Computed values

F5 Na4 Tl1 (space group C2/m) | r2SCAN | m*h,b 0.85 mₑ